Calculated properties

Q: What does r²SCAN give for icosahedral boron arsenide (B6As)?
A: The temperature coefficient of the conduction band edge at 300 K (fixed lattice) is -0.12 meV/K, the ZPR_c at fixed lattice constants is -69 meV and the CBM renormalization at 300 K without thermal expansion is -86 meV.

Task: estimate the r2SCAN+rVV10 and r2SCAN result for monoclinic lithium ammonium monofluorophosphate (P2_1/c).
Answer: frequency of the most intense IR-active phonon 3247 cm-1, IR intensity of the most intense mode 1092 km/mol, total infrared intensity 7977 km/mol and highest longitudinal-optic (LO) polar mode frequency 3387 cm-1

Task: estimate the r²SCAN result for rhombohedral In2(CN2)3 (R-3c).
Answer: frequency of the most intense IR-active phonon 2108 cm-1, IR intensity of the most intense mode 10327 km/mol, total infrared intensity 15074 km/mol and highest longitudinal-optic (LO) polar mode frequency 2254 cm-1

Q: What does HSE06 with spin–orbit coupling give for electrons in CaPtF6 (R-3) (remark: The electrons are so heavy that they may hop rather than move in bands, which the calculation assumes)?
A: The 900 K Seebeck coefficient when doped to 1e+18 carriers per cubic centimeter is -881 μV K⁻¹, the 900 K Seebeck coefficient when doped to 1e+19 carriers per cubic centimeter is -683 μV K⁻¹, the 900 K Seebeck coefficient when doped to 1e+20 carriers per cubic centimeter is -484 μV K⁻¹ and the 900 K Seebeck coefficient when doped to 1e+21 carriers per cubic centimeter is -285 μV K⁻¹.

Q: What does r²SCAN give for triclinic SrAlSi5O2N7 (P1)?
A: The phonon frequency ω of the mode with the highest Raman intensity is 58 cm-1, the integrated intensity of the strongest Raman line as a percentage of the total is 20, the Raman scattering efficiency S of the strongest mode is 29 ×10⁻⁹ per cm per sr, the spectrally integrated Raman efficiency (all bands) is 140 ×10⁻⁹ per cm per sr and the average high-frequency dielectric constant ε_∞ is 3.61.

Task: estimate the HSE06 with spin–orbit coupling result for electrons in Cd2Sn2SbAs3 (C2).
Answer: 600 K Seebeck coefficient when doped to 1e+18 carriers per cubic centimeter -120 μV K⁻¹ and 600 K Seebeck coefficient when doped to 1e+19 carriers per cubic centimeter -66 μV K⁻¹

Q: What does r²SCAN give for monoclinic Y3ONSe2 (C2/m)?
A: The E_hull is 2 meV atom⁻¹, the E_coh per atom is 6.16 eV/atom and the ρ is 5.19 g/cc.

Task: estimate the r²SCAN result for tetragonal ThAgPO (P4/nmm) (at 600 K) (remark: These force constants put the top of the spectrum at 499 cm⁻¹, where frozen waves give 563, so the fit is doubtful).
Answer: phonon frequency below which 50% of the heat is carried for a grain size of 100 nm 87 cm-1 and phonon frequency below which 90% of the heat is carried for a grain size of 100 nm 350 cm-1